Simulation summary

| Crystal | System | Functional | Remark | Result |
|---|---|---|---|---|
| bare ruthenium(0001) | reaction C11H19O2* + H2O → Hthd + OH* at a full inhibitor layer of 2,2,6,6-tetramethyl-3,5-heptanedione (enol) (bound by Hthd → C11H19O2* + ½ H2; 1.9 per nm²), 1.57 nm² slab cell, gas phase at 10 Pa | transition-state theory on r2SCAN+rVV10 | this method missed its lab check on layers' densities and losses; the reference surface relaxed to a lower form | Arrhenius activation energy of the surface reaction starting from the adsorbed state at 250 °C 0.52 eV; log10 of the prefactor of the reaction from the adsorbed state in s⁻¹ at 250 °C 13.4; log k (base 10, k in s⁻¹) for the surface reaction from the adsorbed state at 250 °C 8.4; log10 of the reverse rate constant in s⁻¹ at 250 °C 12.3; EA (Arrhenius) for volatile product desorption at 250 °C 1.66 eV; log10(ν_des / s⁻¹) of the gaseous product at 250 °C 21.2 |
| bare molybdenum(110) | reaction MoF6 → MoF4* + F* + F* at a full inhibitor layer of butanal (bound by butanal → C4H7O* + ½ H2; 5.9 per nm²), less one molecule per cell,, 1.54 nm² slab cell, gas phase at 10 Pa | transition-state theory on optB88-vdW//r2SCAN+rVV10 | not checked against measurements; from a constrained structure, not a true saddle; the inhibitors move aside, over an unknown barrier; the rate leaves out the wait in a deeper state, so may be far too fast; the top may be a constrained point on the way into the layer; with estimated vibrations | log10 of the reverse rate constant in s⁻¹ at 400 °C -0.6; log10 of the probability of reaction per gas-surface collision at 400 °C 0.0 |
| disordered RuO2/Ru(0001) with 3.8 OH nm⁻², a stand-in for ruthenium's native oxide | reaction Ru(EtCp)2 → C14H17Ru* + H* (by C-H scission; Ru(EtCp)2 = bis(ethylcyclopentadienyl)ruthenium) at a full inhibitor layer of acetic acid (bound by AcOH + OH* → C2H3O2* + H2O; 3.8 per nm²), 1.57 nm² slab cell, gas phase at 10 Pa | transition-state theory on optB88-vdW//r2SCAN+rVV10 | not checked against measurements; an unconfirmed saddle; its electronic state is in doubt; one patch of a glass that a learned potential made; the product can fall back, so it assumes a further step that takes 1 s; with estimated vibrations | log10 of the net rate per site in s⁻¹ at 150 °C, for this reaction in the absence of competing ones -13.0; log10 of the net rate per site in s⁻¹ at 250 °C, for this reaction in the absence of competing ones -12.6; log10 of the net rate per site in s⁻¹ at 350 °C, for this reaction in the absence of competing ones -12.9 |
| pristine TiN(100) | reaction [C4H9S]* + InMe3 → Me* + [C4H9S]InMe2 (InMe3 = trimethylindium) at a full inhibitor layer of butanethiol (bound by BuSH → C4H9S* + ½ H2; 5.6 per nm²), 1.78 nm² slab cell, gas phase at 10 Pa | transition-state theory on rev-vdW-DF2//r2SCAN+rVV10 | not checked against measurements; from a constrained structure, not a true saddle; in the adsorbed product the ligand only bridges to the surface; its electronic state is in doubt; other bonds change too; the constraint may raise the top; the reference layer relaxed to a lower form; with estimated vibrations | log10 of the net rate per site in s⁻¹ at 150 °C, for this reaction in the absence of competing ones -24.2; log10 of the net rate per site in s⁻¹ at 250 °C, for this reaction in the absence of competing ones -19.8; log10 of the net rate per site in s⁻¹ at 350 °C, for this reaction in the absence of competing ones -16.8 |
| amorphous SiO2 with 4.1 OH per nm² | reaction O-H* + MoO2Cl2 → O-MoO2Cl* + HCl at a full inhibitor layer of (dimethylamino)dimethyl(3,3,3-trifluoropropyl)silane (bound by SiMe2(C2H4CF3)(NMe2) + H* → SiC5H10F3* + C2H7N; 2.1 per nm²), less one molecule per cell,, 1.45 nm² cell, gas at 10 Pa | transition-state theory on r2SCAN+rVV10 | not checked against measurements; one patch of a glass that a learned potential made; the slab has a lower form; with estimated vibrations | Arrhenius activation energy of the surface reaction starting from the adsorbed state at 400 °C 0.81 eV; log10 of the prefactor of the reaction from the adsorbed state in s⁻¹ at 400 °C 13.2; log k (base 10, k in s⁻¹) for the surface reaction from the adsorbed state at 400 °C 7.1; log10 of the reverse rate constant in s⁻¹ at 400 °C 11.4; log10 of the probability of reaction per gas-surface collision at 400 °C -5.9 |
| bare tungsten(110) | reaction [C2H5O]* + HfI4 → I* + [C2H5O]HfI3 at a full inhibitor layer of ethanol (bound by EtOH → C2H5O* + ½ H2; 6.7 per nm²), 1.48 nm² slab cell, gas phase at 10 Pa | transition-state theory on r2SCAN+rVV10 | not checked against measurements; a lower path may exist; from a constrained structure, not a true saddle; the separated products may be too high; the top may be a constrained point on the way into the layer; with estimated vibrations | log10 of the net rate per site in s⁻¹ at 150 °C, for this reaction in the absence of competing ones -9.9; log10 of the net rate per site in s⁻¹ at 250 °C, for this reaction in the absence of competing ones -8.4; log10 of the net rate per site in s⁻¹ at 350 °C, for this reaction in the absence of competing ones -7.4 |
| hydroxylated monoclinic ZrO2(-111), with 4.5 bridging OH per nm² | tricarbonyl(trimethylenemethane)ruthenium adsorbed on a full inhibitor layer of ethanol (bound by EtOH + OH* → C2H5O* + H2O; 4.5 per nm²), 1.33 nm² cell, gas at 10 Pa | transition-state theory on rev-vdW-DF2//r2SCAN+rVV10 | not checked against measurements; with estimated vibrations | base-10 logarithm of the equilibrium fractional coverage of the intact adsorbate at 250 °C, without reactions -10.4 |
| amorphous Si3N4 with 4.3×10¹⁴ cm⁻² NH2 and 4.3×10¹⁴ cm⁻² NH | reaction [C6H5O]* + MoCl5 → Cl* + [C6H5O]MoCl4 at a full inhibitor layer of phenol (bound by phenol → C6H5O* + H*; 1.7 per nm²), less one molecule per cell,, surface cell area 1.16 nm² | rev-vdW-DF2//r2SCAN+rVV10 | not checked against measurements; from a constrained structure, not a true saddle; its edge-sharing tetrahedra may be unusually reactive; its electronic state is in doubt; one patch of a glass that a learned potential made; the slab has a lower form | energy barrier with respect to the adsorbed state 2.21 eV |
| distorted bare cubic TaN(100) surface | reaction butanal → C4H7O* + H* (by C-H scission, with the H going to the surface's N), surface cell area 1.54 nm² | rev-vdW-DF2//r2SCAN+rVV10 | r2SCAN+rVV10 missed its lab check on barriers; a bond of the adsorbed molecule is much longer than in the gas; its electronic state is in doubt; the ideal slab's distortion is peculiar to this cell | energy barrier with respect to the adsorbed state 1.17 eV |
| bare Cu(110) | reaction Ru(tmm)(CO)3 → Ru(tmm)(CO)2* + CO* (Ru(tmm)(CO)3 = tricarbonyl(trimethylenemethane)ruthenium) at a full inhibitor layer of aniline (bound by aniline → C6H6N* + ½ H2; 3.7 per nm²), 1.08 nm² cell, gas at 10 Pa | transition-state theory on r2SCAN+rVV10 | not checked against measurements; from a constrained structure, not a true saddle; with estimated vibrations | Arrhenius activation energy of the surface reaction starting from the adsorbed state at 250 °C 1.16 eV; log10 of the prefactor of the reaction from the adsorbed state in s⁻¹ at 250 °C 12.5; log k (base 10, k in s⁻¹) for the surface reaction from the adsorbed state at 250 °C 1.3; log10 of the reverse rate constant in s⁻¹ at 250 °C 6.3; lg(rf / s⁻¹) per site, reverse reaction excluded, T = 250 °C -6.9 |
| Si0.5Ge0.5(100)-(2×1) with the dangling bond of each dimer atom saturated by one H | reaction Ge-H* + B2H6 → Ge-B2H5* + H2, 1.22 nm² slab cell, gas phase at 10 Pa | transition-state theory on optB88-vdW//r2SCAN+rVV10 | not checked against measurements; one random arrangement of the alloy; other bonds change too | base-10 logarithm of the product desorption rate constant in s⁻¹ at 250 °C 12.0 |
| a-HfO2 (6.7 OH/nm²) | (cyclopentadienyl)tris(dimethylamido)hafnium adsorbed on a full inhibitor layer of benzotriazole (bound by benzotriazole + OH* → C6H4N3* + H2O; 4.2 per nm²), less one molecule per cell,, surface cell area 1.19 nm² | r2SCAN+rVV10 | one patch of a glass that a learned potential made | shortest H–C distance between the molecule and an inhibitor (H in the molecule, C in the inhibitor) 2.58 Å; Hf height of the precursor above the pristine layer's top heavy atom 0.7 Å; sum of the Bader net atomic charges over the adsorbed molecule -0.01 e |